DFT results

r2SCAN gives Li2PdSb (F-43m) a N(E) within ~0.2 eV of E$_{F}$ of 0.309 states/eV per atom and an average electron speed at the Fermi level of 8.185 10⁵ m/s.
PBE predicts that O$_{3}$RuSr (Pm-3m) (in the unit cell of SrNbO$_{3}$) has a N(E) within ~0.2 eV of E$_{F}$ of 0.316 states/eV per atom.
PBE gives HfN$_{4}$VZr$_{2}$ (P4mm) (+2% biaxial strain parallel to (001)) a N(E) within ~0.2 eV of E$_{F}$ of 0.480 states/eV per atom, a spin polarisation in the vicinity of the Fermi level of 34.64 %, a maximum site-projected spin moment of 1.702 Bohr magnetons, an elastic strain energy of 14.59 meV/atom and a ⟨σ$_{∥}$⟩ (tension positive) of 9.986 GPa.
r2SCAN+rVV10 predicts that B$_{4}$C$_{2}$Sn (R3m) has a N(E) within ~0.2 eV of E$_{F}$ of 0.151 states/eV per atom.